Computed values

hafnium iron carbide (Hf2FeC2) (I4/mmm, #139) / r2SCAN / mean atomic volume 12.9 Å3/atom